First-principles data

* CdPbS2 (No. 156): HSE06 hybrid DFT calculated band gap 1.80 eV
* Mo2WNbSi8 (No. 119): AM05 calculated band gap 0.00 eV
* zinc metasilicate (ZnSiO3) (No. 72): revPBE+D3(BJ) calculated band gap 3.62 eV
* ordered ZnGa0.5Al1.5O4 (No. 8), +0.8% isotropic strain within the (100) plane: DFT-LDA calculated band gap 2.45 eV